Within HSE06 hybrid DFT, a pair made of substitutional Zr on the Si site and substitutional Al on the Si site in alpha-quartz SiO₂ (most stable configuration of each charge state) (remark: the pair may not be bound; not checked against measurements) is found to have a lowest of the three principal elastic dipole components, charge -1, Fermi level pinned to the VBM (positive = lattice dilation) of 2.1 eV, a P2 (principal elastic dipole components ordered P1 ≤ P2 ≤ P3, positive = expansive), q = -1, EF = E_VBM of 5.3 eV and an elastic dipole tensor, max. principal value (q = -1, EF at VBM, > 0 for expansion) of 11.2 eV. Within r2SCAN-D4//ωB97X-D3(BJ), the gas-phase reaction WCl₅ + CH₃CH₂OH → W(CH₃CH₂O)Cl₄ + HCl (remark: the same calculation in ωB97M-V missed its lab check on transition metals' reaction enthalpies; strong spin-orbit coupling is left out) is found to have an enthalpy of reaction at 298 K of -48.6 kJ/mol. Within PBEsol on rescaled r2SCAN geometries, phosphorus trapped by the molybdenum vacancy in MoSi₂ (I4/mmm) (P coordinated by 7 Si and 1 Mo, vacancy formation energy included, P from PH₃ releasing H₂, removed Mo referenced to elemental Mo) (remark: not checked against measurements; vacancy energies converge slowly with the cell's size in this crystal) is found to have a solution energy E_sol excluding zero-point energy of 5.21 eV and a solution energy including r2SCAN zero-point energy of 5.03 eV. Within PBEsol on rescaled r2SCAN geometries, an extra S atom in amorphous WN (in one cell, at the most stable site, with nearby atoms W 2.34, W 2.44, W 2.53 Å away, without zero-point energy) (remark: not checked against measurements; a learned potential made the glass) is found to have an E_sol (most stable site, per atom, vs. triplet S₂ gas) of -1.09 eV. Within HSE06 hybrid DFT, S on Se's site in free-standing monolayer GeSe (puckered) (remark: the defect holds the carrier little better than the perfect sheet does; the same atoms are lower as another defect; an unsure charge correction; such values missed their lab check) is found to have a (0/2-) thermodynamic transition level above the valence band edge of 2.22 eV, a (0/2-) thermodynamic transition level below the conduction band edge of -0.31 eV and a (0/-2) transition level referenced to vacuum of -2.89 eV. An In atom (bonded to 6 O; 3.81 Å from the defect) at two interstitial H from a split H2 (charge 0; as one H on metal and a hydroxyl; the metals nearest to either H are In at 1.8 Å, In at 2.6 Å, In at 2.6 Å, In at 2.6 Å and In at 2.7 Å) in a-In–Ga–Zn–O with cation ratio In:Ga:Zn = 4:1:1 was studied in r2SCAN meta-GGA (remark: such values missed their lab check, which had only other elements; a learned potential made the glass), where its ¹¹⁵In nuclear quadrupole coupling constant (C_Q) equals -114 MHz and its asymmetry parameter η of the electric field gradient tensor equals 0.43. Within rev-vdW-DF2, Ir(Me-amd)(CO)2 adsorbed on Ir(111) precovered with 1.9 Me-amd per nm² (1.61 nm² cell, Me-amd: N,N'-dimethylacetamidinate) (remark: this method missed its lab check on clean surfaces) is found to have a ΔE_ads (negative for stable adsorption) of -3.11 eV and a change in adsorption energy relative to the clean surface (positive = weaker binding) of 0.27 eV. Within r2SCAN meta-GGA, Ta_Al substitutional defect at the θ-CuAl₂ (211) twin interface (areal solute density 2.71 atoms/nm²) (remark: may include another fault beside the boundary; the solute changed the boundary's structure) is found to have a minimum Ta–Cu separation of 2.67 angstrom, a minimum Ta–Al separation of 2.70 angstrom, a Q_Bader of solute Ta of 0.44 e and a dilation normal to the GB plane relative to the clean GB of 0.01 angstrom. the reaction Co(EtCp)2* → Co(EtCp)* + (EtCp)* on Co/Si-terminated CoSi2(110) was studied in harmonic transition-state theory on r2SCAN+rVV10//rev-vdW-DF2 (remark: the same calculation in rev-vdW-DF2 missed its lab check on barriers; DFT didn't follow the whole path), where its log10 k_fwd (s⁻¹) at 200 °C equals -2.8, its log10 k_fwd (s⁻¹) at 300 °C equals -0.1, its log10 k_fwd (s⁻¹) at 400 °C equals 1.9, its log10 of the backward rate constant in site⁻¹ s⁻¹ at 300 °C and unit coverages equals -16.6 and its log10 of the reaction probability per gas-surface collision at 300 °C equals -4.7. Within PBEsol on r2SCAN geometries, a single interstitial Sb atom in a-La₂O₃ (mean over the most stable site of each cell) (remark: not checked against measurements; a learned potential made the glass; this method may prefer other sites; charge or spin leaves the guest in some cells; an electronic state is unsure; a charge between them is left out, as it didn't stay on the guest) is found to have a (5+/3+) thermodynamic transition level above the valence band edge of 0.50 eV. the reaction SiH3CH3* → SiH2CH3* + H* on Si-terminated IrSi(011) (axes b < a < c) precovered with 2.5 CH2CHCH2 per nm² (1.57 nm² surface supercell) was studied in r2SCAN+rVV10//rev-vdW-DF2 (remark: the same calculation in rev-vdW-DF2 missed its lab check on clean surfaces' barriers; any barrier to entering the layer is left out), where its transition-state level on the energy profile, with the gas-phase reactant as zero equals -0.11 eV. Within HSE06 on r2SCAN+rVV10 geometries, non-polar orthorhombic (Pbcn) ZrO2 with Se on 3.12% of the anion sites (stress-free, Zr32O62Se2 cell) (remark: not checked against measurements) is found to have a HOMO energy relative to the polar Pca2_1 phase, anion-aligned of -1.16 eV and a CBM position referenced to the CBM of the polar Pca21 phase, using anion alignment of 0.11 eV. An N atom (bonded to 4 Ga at 1.98 to 2.13 Å and 1 Al at 2.21 Å; 4.9 Å from the defect's centre; 1.2 Å into the Al0.25Ga0.75N from the interface at the Ga face (0001) of GaN) at an N vacancy (charge +3; 6.1 Å into the Al0.25Ga0.75N from the interface at the Ga face (0001) of GaN) in a stack of pseudomorphic Al₀.₂₅Ga₀.₇₅N/GaN(0001) was studied in HSE06 ΔSCF (remark: atoms' shifts narrowly missed their lab check; one small model of the interface; the alloy is an ordered stand-in), where its N 1s BE shift vs. the same atom without the defect equals 1.22 eV. Within DD-PBE0 on HSE06 geometries, a pair made of a substitutional Ge impurity and a substitutional Au impurity in diamond cubic Si (charge 0, spin 3/2, about C3v symmetry, nucleus: Si with 4 Si at 2.35 to 2.36 Å, 5.91 Å from the atom with the most spin, mean of 3 alike) (remark: the ground state is unsure) is found to have a Voronoi spin population of the atom of 0.034 electrons. Substitutional N on the O site in tetragonal GeO₂ (spin-polarized, total moment 0 μB at charge state +5 and 1 μB at charge state +4, not the lowest-energy structure but a metastable one at charge state +5) was studied in r2SCAN meta-GGA (remark: it has rearranged away from the named sites; the same atoms are lower as another defect; an unsure charge correction; one charge would lose its carrier to a band; such barriers missed their lab check, and real ones can be far lower), where its height of the crossing point above the initial-state minimum in the configuration coordinate diagram, hole capture at q = +4 equals 0.96 eV. a bilayer of ZrSSe (S-Zr-Se from the bottom) in AbC BcA stacking (stacking notation starts at the bottom, capitals mark anions) was studied in r2SCAN+rVV10, where its vertical distance between the nearest atomic planes of adjacent layers equals 3.191 angstrom, its in-plane rigid-layer mode frequency equals 11.5 cm⁻¹ and its interlayer breathing mode of rigid layers equals 32.7 cm⁻¹.